Within r2SCAN meta-GGA, CrCoP2 in Pmc21 is found to have a largest spin moment within a sphere of 1.64 μB and a best other order less best altermagnet of -190 meV per magnetic atom.
Within r2SCAN meta-GGA, V6AuAs in Pm-3 is found to have a largest spin moment within a sphere of 1.12 μB.
Within r2SCAN+rVV10, Cs3Y2NpS6 in C2/m is found to have a largest spin moment within a sphere of 3.63 μB.
Within r2SCAN meta-GGA, Na2PaS3 in C2/m is found to have a largest spin moment within a sphere of 0.93 μB.